Ir (space group Fm-3m), step along [1-12] on the (110) surface, unreconstructed, one layer high, from the vicinal (7 5 -1) surface with terraces 6.6 Å wide; r2SCAN+rVV10 on rescaled PBEsol geometries (remark: rough, as it depends on the slab's thickness; such dipoles came out smaller than the few measured ones); step dipole moment per period (positive if it lowers the work function) -0.039 D
TiN (space group Fm-3m, cubic), close-packed A-type step (square microfacet) on the Ti-terminated (111) surface, unreconstructed, one layer high, from the vicinal (113) surface with terraces 4.3 Å wide, lowest-energy edge termination in PBEsol at midway chemical potentials, whose least coordinated atom is N with 3 neighbours, with 1.3 more N atoms per period than the crystal and its terraces would have; r2SCAN+rVV10 on rescaled PBEsol geometries (remark: such dipoles came out smaller than the few measured ones); step dipole moment per period (positive if it lowers the work function) 0.146 D
Co (space group P63/mmc, hexagonal), step edge parallel to [0001] between (10-10) terraces, unreconstructed, terrace ending in a close pair of planes, one layer high, from the vicinal (6-1-50) surface with terraces 13.5 Å wide, lowest-energy edge termination in PBEsol, whose least coordinated atom is Co with 7 neighbours; RPBE on rescaled PBEsol geometries (remark: such dipoles came out smaller than the few measured ones); step dipole moment per period (positive if it lowers the work function) 0.173 D